Simulation summary

According to vdW-DF-cx, SnWPt2S4Se4 (space group C2/m) (remark: doubtful: it includes the strain energy of another functional's geometry) has a ΔE_mix vs. P-3m1 SnPtS2Se2 and P-3m1 WPtS2Se2 of -23.65 meV per atom.